Computed values

With HSE06, we obtain for monoclinic BeZn8Te9 (Cm, no. 8) (middle pair) a calculated widest gap in the density of states around EF of 2.399 eV, a calculated HOMO-LUMO gap of 2.399 eV and a defect–defect interaction energy (negative if attractive) of -0.056 eV. With PBEsol, we obtain for orthorhombic Rh2B (Pnnm, no. 58) a bulk modulus K of 263 GPa. Calculations on a neutral native Pd interstitial (Pd(i)) in trigonal PdNiCuIn2 (P3m1, no. 156) (30-atom cell) with r2SCAN yield a maximum host-atom displacement Δr_max of 0.310 Å. With r2SCAN, we obtain for half-Heusler HfIrAs (F-43m, no. 216) a mean atomic volume of 19 Å³ per atom. With HSE06, we obtain for a (110) thin film of Cs2TcBr6 (about 11 Å thick (on the ordered crystal's own axes), with I for the outermost Br) (remark: doubtful: the cells may be in different spin or electronic states, so their differences needn't come from the stated change) a work function φ of 5.6 eV. With r2SCAN, we obtain for the (010) surface of monoclinic CdHg2Se3 (Cc, no. 9) (6.5 Å film) a surface energy γ of 0.3 J m⁻². Calculations on orthorhombic Mg2Cd3Se2Te3 (Imm2, no. 44) with HSE06 yield a calculated bandgap energy of 1.9 eV. Calculations on MoRh2 (Pnma) with PET-OMat-S (machine-learned potential) yield a mean atomic volume of 14 Å³ per atom. With rev-vdW-DF2, we obtain for neutral As on the Bi site (As(Bi)) in monoclinic Rh2AsBi (P21/c, no. 14) (32-atom cell) a mean density of states in a window of roughly ±0.4 eV centred on EF of 0.560 states/eV per atom. With PBEsol, we obtain for the (001) surface of Zr3Al2O (P4132) (7.3 Å film) a calculated bandgap energy of 0.0 eV. Calculations on the neutral H interstitial (H(i)) in monoclinic Ge9C (Cm, no. 8) (30-atom cell, Ge-rich) with LDA (remark: doubtful: it includes the strain energy of another functional's geometry) yield a formation energy E_f of -1.0 eV. Calculations on Ta2WMo (P4/mmm) with WC (remark: doubtful: it includes the strain energy of another functional's geometry) yield an enthalpy of formation of -0.1 eV/atom. Calculations on Ru substituting for Ir in Ti5TaIr2 (P-4m2) (1 in 8) with HSE12 yield a mean density of states in a window of roughly ±0.4 eV centred on EF of 0.581 states/eV per atom. Calculations on tetragonal AgSn5Sb4 (I4/mmm, no. 139) with HISS yield a calculated bandgap energy of 0.0 eV. Calculations on InGe3 (I4/mmm) with PET-MAD-S 1.6 (machine-learned potential) yield an enthalpy of formation of 0.5 eV/atom. Calculations on rhombohedral BaSrPtZn (R3m, no. 160) with AM05 yield a mean density of states in a window of roughly ±0.4 eV centred on EF of 0.592 states/eV per atom. Calculations on monoclinic Tm2Si2O7 (C2/m, no. 12) with TASK (remark: not the ground state) yield a total magnetic moment per atom of 0.4 μ_B/atom. Calculations on orthorhombic TaMoSi (Ima2, no. 46) with PET-OMat-S (machine-learned potential) yield a bulk modulus K of 226 GPa. Calculations on the (11-20) surface of rhombohedral Cd2Zn3S2Se3 (R3m, no. 160) (4.0 Å film) with HSE06 yield a calculated minimum direct band gap of 3.235 eV. Calculations on a 2D sheet of orthorhombic Pb2SBr2 (Cmcm, no. 63) (1 layer) with r2SCAN+rVV10 yield an enthalpy of formation of -0.9 eV/atom. With PBEsol, we obtain for the (100) surface of LaAg3Al (I4mm) (6.4 Å film) a work function φ of 3.5 eV. Calculations on F incorporated on the O sublattice (F(O)) (4-fold site) in monoclinic Rb2Li2ThO4 (C2/m, no. 12) (1 in 16) with r2SCAN yield a lattice parameter a of 13.00 Å, a b lattice parameter of 3.636 Å, a c-axis length of 7.039 Å, a mean dopant-site bond length (CN = 4) of 2.110 Å and a relative change in volume per atom of 4.472 %. With HSE12s, we obtain for monoclinic FeIr2 (C2/m, no. 12) (remark: not the ground state) a total magnetic moment per atom of 1.4 μ_B/atom. Calculations on a 2D sheet of tetragonal NpOI (P4/nmm, no. 129) (1 layer) with rVV10 yield a cleavage energy of 0.4 J m⁻². Calculations on a neutral missing Co atom (v(Co)) (site 3 of 3) in orthorhombic FeCo5Ni12 (Cmmm, no. 65) (36-atom cell) with HSE06 yield a mean density of states in a window of roughly ±0.4 eV centred on EF of 0.313 states/eV per atom, a degree of spin polarisation around EF of -37.28 %, a total magnetic moment per cell of 41.53 μB and a max. atomic spin moment ms of 3.362 μB. With r2SCAN, we obtain for the (010) surface of orthorhombic CsBeBr3 (Cmc21, no. 36) (21.4 Å film) an avg. NN distance rNN of 2.469 Å and a shortest interatomic distance d_min of 2.133 Å. With r2SCAN+SOC, we obtain for I incorporated on the Se sublattice (I(Se)) (site 3 of 3) in monoclinic La6GeSe5 (C2/m, no. 12) (1 in 15) (remark: doubtful: it includes the strain energy of another functional's geometry) a substitution energy of 2.0 eV. Calculations on tetragonal Ru2Co11NiZn2 (I4/mmm, no. 139) with PBEsol+DMFT yield a maximum long-time d-shell magnetic moment in the paramagnetic phase of 0.808 μB, a maximum instantaneous local moment of a d shell of 1.571 μB and a quasiparticle mass enhancement factor m*/mb of 1.937. Calculations on orthorhombic Y4AlZn5 (Amm2, no. 38) with r2SCAN yield a mean atomic volume of 22 Å³ per atom. Calculations on BaMgAu (P-62m) with r2SCAN yield a mean atomic volume of 29 Å³ per atom. Calculations on Co8Ni3 (C2/m) with SOGGA yield a mean density of states in a window of roughly ±0.4 eV centred on EF of 1.108 states/eV per atom, a degree of spin polarisation around EF of -66.72 % and a max. atomic spin moment ms of 1.688 μB. With PBEsol, we obtain for K3AgF4 (P63/mmc) a CBM effective mass of 0.52 m₀.